DFT results

the aqueous cleavage of the In-O bond of In(OH)2(H2O)-OSn(OH)3 (a cluster model of an oxide of In, Ga, Zn or Sn, such as IGZO or ITO) by H3PO4 (1 M etchant, 3 more waters treated explicitly, bond from the metal to the incoming group forms first) was studied in LC-ωPBE-D3(BJ)/SMD//B3LYP-D4 (remark: this method missed its lab check; includes the metal's uptake of water; the metal may hold too few waters; forms with a further bridge, which can be much lower, were left out), where its complexation free energy at 25 °C (reactant complex minus separated reactants) equals -79.5 kJ/mol, its Gibbs energy with respect to the infinitely separated reactants of the intermediate with the bond intact and a new group other than water coordinated to the metal at 25 °C equals -128.5 kJ/mol, its Gibbs energy of the In–O cleavage transition state (TS2) at 25 °C measured from the reactants at infinite separation equals -84.6 kJ/mol and its product-complex free energy at 25 °C, referenced to the free reactants equals -89.8 kJ/mol.